HSE06 gives interstitial Au in BN (F-43m) (remark: a lower state may be missing; not converged with the cell's size; spin-orbit coupling matters here, and is left out; less sure for a partly filled d or f shell; the host's gap may be too narrow; the guest may have taken a host atom's site; this method missed its lab check) a (2+/+) charge transition level above the VBM of 0.85 eV, a (2+/+) charge transition level below the CBM of 4.94 eV, a (+/−) charge transition level above the VBM of 2.92 eV and a (+/−) charge transition level below the CBM of 2.87 eV.
HSE06 predicts that As on Si's site next to S on O's site in α-quartz SiO2 (P3221) (in its lowest form at each charge) (remark: not checked against measurements) has a (+/0) charge transition level above the VBM of 4.19 eV, a pressure coefficient of ε(+1/0) − E_V of 120 meV/GPa and a shift per unit pressure of the (+1/0) trap depth measured from the conduction band edge, E_C − E_T of -15 meV/GPa.
HSE06 predicts that Ca incorporated on the Zr sublattice in ordered Hf0.5Zr0.5O2 (P-1) (atomically ordered alloy) (remark: a charge may not be stable; the host's gap may be too narrow) has a (2+/+) charge transition level above the VBM of 0.09 eV and a (2+/+) charge transition level below the CBM of 5.35 eV.
HSE06 on r2SCAN geometries gives Au_i in amorphous SiO2 (ground-state site in each structural model, averaged over models) (remark: not checked against measurements; a learned potential made the glass) a (+/0) charge transition level above the VBM of 4.02 eV and a (0/−) charge transition level above the VBM of 5.13 eV.
DD-r2SCAN predicts that the Ta–H complex (Ta(Hf)–H(i)) in monoclinic hafnium(IV) oxide (net spin moment: 1 μB for charge +1, 0 μB for charge 0, metastable defect configuration for charge +1) (remark: one charge is never the lowest (negative U)) has a (+/0) charge transition level above the VBM of 3.42 eV and a (+/0) charge transition level below the CBM of 3.16 eV.
r2SCAN gives As incorporated on the O sublattice in bixbyite diindium trioxide (Ia-3) (M_tot = 1 μ_B at q = +2, M_tot = 0 μ_B at q = +1) (remark: it has rearranged away from the named sites; one charge is never the lowest (negative U); this method missed its lab check) a (2+/+) charge transition level above the VBM of 0.87 eV and a (2+/+) charge transition level below the CBM of 0.79 eV.
DD-r2SCAN gives the Sr–Ta complex (Sr(Zr)–Ta(Zr)) in monoclinic zirconium(IV) oxide (P21/c) (ground-state structure at each charge state q) (remark: not checked against measurements) a (−/2−) charge transition level above the VBM of 5.34 eV, a pressure coefficient of ε(-1/-2) − E_V of 18 meV/GPa and a shift per unit pressure of the (-1/-2) trap depth measured from the conduction band edge, E_C − E_T of -16 meV/GPa.
HSE06 gives Bi incorporated on the Al sublattice in rhombohedral lanthanum aluminium oxide (R-3c) (M_tot = 1 μ_B at q = +1, M_tot = 0 μ_B at q = 0) (remark: one charge is never the lowest (negative U)) a (+/0) charge transition level above the VBM of 2.82 eV and a (+/0) charge transition level below the CBM of 2.64 eV.
HSE06 predicts that a substitutional nitrogen impurity (N_O) in an amorphous oxide of Ga and Zn in the atomic ratio 2:1 (on a threefold-coordinated O site with Ga (1.83, 1.84 Å) and Zn (2.02 Å) neighbors in the pristine host) (remark: a learned potential made the glass; not checked against measurements, and a related check on crystals missed; one site in one model) has a (+/−) charge transition level above the VBM of 1.81 eV.
DD-RSH-CAM + a hydrogenic model with r2SCAN's band mass predicts that interstitial B in α-SnO (P4/nmm) (remark: an unsure finite-size correction; a lower state may be missing; the host's gap may be too wide; this method missed its lab check) has a (+/0) charge transition level above the VBM of 0.55 eV.
HSE06 predicts that the B–Ga complex (B(C)–Ga(Si)) in 4H-carborundum (P63mc) (ground-state structure at each charge state q) (remark: the pair may not be bound; not checked against measurements) has a (−/2−) charge transition level above the VBM of 1.93 eV, a pressure coefficient of ε(-1/-2) − E_V of 4 meV/GPa and a shift per unit pressure of the (-1/-2) trap depth measured from the conduction band edge, E_C − E_T of -2 meV/GPa.
r2SCAN+rVV10 with HSE06 band edges + a hydrogenic model with r2SCAN's band mass gives interstitial K in zinc-blende InSb (F-43m) (remark: an unsure finite-size correction; a lower state may be missing; spin-orbit coupling matters here, and is left out; this method missed its lab check) a (+/0) charge transition level above the VBM of 0.36 eV and a (+/0) charge transition level below the CBM of 0.00 eV.
rev-vdW-DF2 gives substitutional Os on the Pt site in freestanding 1T-PtS2 monolayer (remark: such values missed their lab check) a (+/0) charge transition level above the VBM of 0.20 eV, a (+/0) charge transition level below the CBM of 1.56 eV, a CTL (+1/0) w.r.t. vacuum of -6.36 eV, a (0/−) charge transition level above the VBM of 1.24 eV, a (0/−) charge transition level below the CBM of 0.52 eV and a CTL (0/-1) w.r.t. vacuum of -5.32 eV.
DD-r2SCAN gives As on Si's site next to Te on Si's site in diamond cubic Si (Fd-3m) (in its lowest form at each charge) (remark: the pair may not be bound) a (2+/+) charge transition level above the VBM of 0.07 eV, a pressure coefficient of ε(+2/+1) − E_V of -13 meV/GPa and a shift per unit pressure of the (+2/+1) trap depth measured from the conduction band edge, E_C − E_T of -4 meV/GPa.
r2SCAN predicts that the Ge–vacancy complex (Ge(Al)–Vac(O)) in alpha-aluminum(III) oxide (net spin moment: 0 μB for charge +3, 1 μB for charge +2, metastable defect configuration for charge +2) (remark: one charge is never the lowest (negative U); the pair isn't bound at some charges; this method missed its lab check) has a (3+/2+) charge transition level above the VBM of 1.94 eV and a (3+/2+) charge transition level below the CBM of 5.21 eV.
r2SCAN predicts that Cr incorporated on the La sublattice in hexagonal lanthanum sesquioxide (P-3m1) (M_tot = 3 μ_B at q = 0, M_tot = 4 μ_B at q = -1) (remark: this method missed its lab check) has a (0/−) charge transition level above the VBM of 2.52 eV and a (0/−) charge transition level below the CBM of 1.71 eV.